- Cr$_{4}$FeAl$_{5}$ (space group P4/mmm): MACE-MPA-0 (machine-learned potential) E$_{form}$ -0.1 eV per atom
- BaRh3Sn2 (space group P6/mmm): r2SCAN-L (remark: doubtful: it includes the strain energy of another functional's geometry) E$_{form}$ -0.5 eV per atom
- Ta10Nb3 (space group P-1): PET-MAD-S 1.6 (machine-learned potential) E$_{form}$ 0.0 eV per atom
- NpCuSe2 (space group P21/c): PET-OMat-S (machine-learned potential) E$_{form}$ -0.8 eV per atom
- Nb6Zn7 (space group R-3m): DFT (PBEsol) E$_{form}$ -0.2 eV per atom
- RuNiAl2 (space group P4/mmm): MS0 E$_{form}$ -0.8 eV per atom
- Ba$_{3}$Sb$_{2}$P (space group P$\bar{6}$2m): DFT (r2SCAN) E$_{form}$ -1.2 eV per atom
- Cs$_{3}$BiAs$_{6}$Se$_{12}$ (space group P$\bar{3}$): PBEsol+D3(BJ) (remark: doubtful: it includes the strain energy of another functional's geometry) E$_{form}$ -0.3 eV per atom
- NiAu$_{8}$ (space group I4/mmm): DFT (PBEsol) E$_{form}$ 0.0 eV per atom
- Mg$_{2}$Zn$_{5}$Se$_{2}$Te$_{5}$ (space group R3m): hybrid DFT (HSE06) (remark: doubtful: it includes the strain energy of another functional's geometry) E$_{form}$ -0.8 eV per atom
- Sr$_{2}$CoCuP$_{2}$ (space group P$\bar{6}$m2): LAK (remark: doubtful: it includes the strain energy of another functional's geometry) E$_{form}$ -0.7 eV per atom
- tetragonal LuTeSe2O (space group P4/nmm, tetragonal): DFT (r2SCAN) E$_{form}$ -1.6 eV per atom
- Cu$_{2}$Au$_{3}$Sn (space group Cmmm): BEEF-vdW E$_{form}$ 0.0 eV per atom
- Mg$_{2}$Sn$_{5}$S$_{5}$Se$_{2}$ (space group R3m): PET-OMAD-S (machine-learned potential) E$_{form}$ -0.7 eV per atom
- Y2Ni4AlSi3 (space group P-4m2): vdW-DF-C09 (remark: doubtful: it includes the strain energy of another functional's geometry) E$_{form}$ -0.9 eV per atom
- TlCaF$_{3}$ (space group Pm$\bar{3}$m): SevenNet-l3i5 (machine-learned potential) E$_{form}$ -3.1 eV per atom
- Mg3PN3 (space group P63/mmc): PET-OMAD-S+D3(BJ) (machine-learned potential) E$_{form}$ -0.5 eV per atom
- In4NAsP2 (space group P3m1): BEEF-vdW (remark: doubtful: it includes the strain energy of another functional's geometry) E$_{form}$ 0.0 eV per atom
- ZnNi$_{3}$S$_{4}$ (space group P$\bar{4}$3m): DFT-LDA E$_{form}$ -0.4 eV per atom
- Pd$_{2}$Sn (space group P6$_{3}$/mmc): r2SCAN-L E$_{form}$ -0.5 eV per atom
- InGaS$_{3}$ (space group P6$_{3}$/mmc): r2SCAN+D3(BJ) (remark: doubtful: it includes the strain energy of another functional's geometry) E$_{form}$ -0.7 eV per atom
- ordered LiGaSe$_{1.5}$S$_{0.5}$ (space group Fmm2): DFT (r2SCAN) E$_{form}$ -0.9 eV per atom
- ordered HgSn$_{0.5}$Si$_{0.5}$As$_{2}$ (space group I$\bar{4}$2m): optB88-vdW (remark: doubtful: it includes the strain energy of another functional's geometry) E$_{form}$ 0.1 eV per atom
- TaPt$_{6}$Sn (space group P4/mmm): optB88-vdW E$_{form}$ -0.5 eV per atom